At the SCAN level, Ti6AlSnC2 (No. 225) shows a density of states N(E) averaged over approximately E_F ± 0.4 eV of 0.854 states/eV per atom.
At the optB86b-vdW level, VW3CN3 (No. 156) shows a density of states N(E) averaged over approximately E_F ± 0.4 eV of 0.421 states/eV per atom.